First-principles data

Li₇TaO₆ (R3, rhombohedral) (under uniaxial strain of +4.5% in the [0001] direction) was studied in r²SCAN, where its computed VBM–CBM gap equals 5.09 eV.
Within GGA-PBEsol, CoRh₄Al₅ (P4/m, tetragonal) (under 20 GPa pressure) is found to have a computed VBM–CBM gap of 0.00 eV.
Within HSEsol, TiGeSi₂O₈ (P3m1, trigonal) (under 10 GPa pressure) is found to have a computed VBM–CBM gap of 6.36 eV.
Ba₄MgZnAs₄ (I222, orthorhombic) was studied in HSE06@PBE (remark: doubtful: the step to a band edge, which was taken from another method's bands, may not hold here), where its computed VBM–CBM gap equals 1.37 eV.
Within HSEsol, ScBi₂FeO₆ (R3, rhombohedral) (under uniaxial strain of -1.5% in the [0001] direction) (remark: not the ground state) is found to have a computed VBM–CBM gap of 3.44 eV.
Within GGA-PBEsol, GeSi₅N₈ (Pm, monoclinic) (under uniaxial strain of +1.2% in the [001] direction) is found to have a computed VBM–CBM gap of 3.95 eV.
Within WC, B2 LuIr (Pm-3m) (+1% biaxial strain in the (001) plane) is found to have a computed VBM–CBM gap of 0.00 eV.
Within r²SCAN, CuGeO2 (P4/nmm) (at 7.5 GPa) is found to have a computed VBM–CBM gap of 0.00 eV.
Within LDA, PbBeS₂ (P3m1, trigonal) is found to have a computed VBM–CBM gap of 0.30 eV.
A two-dimensional crystal of SnSeTe (in the MoSeTe lattice) was studied in GGA-PBEsol, where its computed VBM–CBM gap equals 0.00 eV.
HgCd2Te3 (P3m1) was studied in PBE+D4 (remark: doubtful: so small a gap may close between the k-points), where its computed VBM–CBM gap equals 0.09 eV.
In₅AlN₆ (R3, rhombohedral) ((0001) plane strained biaxially by -3.6%, remaining dimensions unchanged) was studied in GGA-PBE, where its computed VBM–CBM gap equals 0.31 eV.